AuCs2N3 (P4/mmm); r2SCAN meta-GGA; theoretical minimum direct band gap: 2.86 eV
Y3PS3 (R3c); r2SCAN+rVV10; net magnetization: 0.00 Bohr magnetons per atom
Co3Cs2Cl8 (Cmmm); r2SCAN+U+rVV10; volumetric mass density: 3.95 g/cm3; E_hull (compound itself excluded from the hull): 60 meV per atom
CaCuAs (P63/mmc), compare: mixture; RPBE against the same mixture; RPBE formation energy with respect to the mixture of competing phases: -85 meV per atom
rock-salt SrO; r2SCAN+rVV10; volumetric mass density: 5.07 g/cm3; E_hull (compound itself excluded from the hull): -847 meV per atom; cohesive energy: 5.44 eV atom⁻¹ [observed: density 5.02 g/cm³, cohesive energy 1002 kJ/mol (heats of formation)]
WCrCl6 (P-62m), element: W; PBEsol+U+V; average Hubbard interaction ⟨U⟩ by the linear-response (LR) method: 3.17 eV; mean extended Hubbard parameter V for metal–ligand pairs (linear response): 0.33 eV; d character of the VBM (PBEsol+U+V): 63 %
Cu2SrBaAs2 (P-3m1); r2SCAN meta-GGA; mean atomic volume: 23.7 Å³/atom
ZrYBO5 (C2/c); DFT (PBE); theoretical bandgap: 3.71 eV
AuTlF4 (I4/mcm); r2SCAN meta-GGA; E_form: -1.56 eV atom⁻¹
Zn2RaAs2 (I4/mmm); r2SCAN meta-GGA; E_form: -0.77 eV atom⁻¹
Be12CuTi (Fm-3c); r2SCAN+rVV10; E_form: -0.07 eV atom⁻¹
Mg2IrCu (Fm-3m); r2SCAN meta-GGA; shear modulus μ: 29 GPa; Young's modulus: 80 GPa
PdI2Br2 (Pbam); rev-vdW-DF2; E_form: -0.19 eV atom⁻¹
ReNiBi2AcO9 (Pna2_1); r2SCAN+U; mean atomic volume: 13.9 Å³/atom
V3Li4O8 (P1); r2SCAN+U; volumetric mass density: 3.77 g/cm3; E_hull (compound itself excluded from the hull): 73 meV per atom
Zr2BeP2 (P63/mmc); r2SCAN meta-GGA; net magnetization: 0.00 Bohr magnetons per atom